Simulation summary

## CsMo6Te7 (space group R-3)
r2SCAN+rVV10 results
elongation of the Wulff shape: 1.72
flatness of the equilibrium crystal shape: 1
percentage of total facet area from the dominant form in the equilibrium morphology: 73 %
Wulff-shape surface energy Σγ_hkl A_hkl/ΣA_hkl: 0.34 J m-2
ΔEf (5 nm particle): -0.371 eV atom⁻¹
sphericity Ψ of the equilibrium particle shape: 0.86